{"formula": "orthorhombic SnZrSe4", "sg": "Cmc21, no. 36", "xc": "r²SCAN+rVV10", "min. optical phonon freq. (Γ point) [cm⁻¹]": 28, "highest zone-centre phonon wavenumber with the longitudinal-optical (LO) correction [cm⁻¹]": 302}